DFT results

cubic nickel monoaluminide (NiAl) (Pm-3m, #221), vacancy-mediated migration of palladium, substitutional on the Ni site, paired with V_Ni by DFT (r2SCAN) -> magnetic moment of Pd (at the transition state) 0.0 μB, relaxation volume (at the transition state) 8.7 Å³, shortest Pd-Al distance (at the transition state) 2.52 Å, shortest Pd-Ni distance (at the transition state) 2.79 Å
orthorhombic titanium disilicide (TiSi2) (Fddd, #70), migration of the palladium interstitial, lattice parameters a < b < c by DFT (r2SCAN) -> magnetic moment of Pd (at the transition state) 0.0 μB, relaxation volume (at the transition state) 24.7 Å³, shortest Pd-Si distance (at the transition state) 2.22 Å, shortest Pd-Ti distance (at the transition state) 2.53 Å